Computed values

compound; space group; theory; calculated direct gap E_g^dir [eV]
Cs2CuTaSe4; Fddd; HSE06; 2.91
ZnIr2Se4; Fd-3m; HSE06; 1.70